DFT results

| crystal | symmetry | functional | G [GPa] | Young's modulus (Y) [GPa] |
|---|---|---|---|---|
| nickel platinum sulfide (Ni2PtS) | I4/mmm | r²SCAN | 30 | 74 |
| La5Bi2O12 | C2/m | r2SCAN+rVV10 | 47 | 126 |
| Cu3GeNb3O11 | R-3c | r2SCAN+U | 42 | 117 |
| ordered Sn0.1Si0.9 | P21 | r2SCAN+rVV10 | 61 | 150 |
| calcium ruthenium germanide (CaRu2Ge2) | I4/mmm | r²SCAN | 56 | 144 |
| Cu3Ge2Nb2O12 | P1 | r2SCAN+U | 53 | 138 |
| Ca3BN3 | P4/mmm | r²SCAN | 31 | 82 |
| ordered GeSe0.75S0.25 | Pm | r2SCAN+rVV10 | 21 | 51 |
| Nb5V7O30 | P2 | r2SCAN+rVV10 | 49 | 111 |
| thorium iridium germanide (ThIrGe) | P63/mmc | r²SCAN | 29 | 81 |
| copper rhenium oxide (CuReO4) | Pnma | r2SCAN+U+rVV10 | 15 | 40 |
| Ca2ZnAl2GeSi2 | P3m1 | r²SCAN | 41 | 101 |
| Mg4Re25 | I-43m | r²SCAN | 108 | 291 |
| strontium cadmium tungsten oxide (Sr2CdWO6) | P21/c | r²SCAN | 55 | 146 |
| NiTi13Sn2O32 | Immm | r2SCAN+U | 111 | 285 |
| Ni9Ge4B2 | I-42m | r²SCAN | 52 | 143 |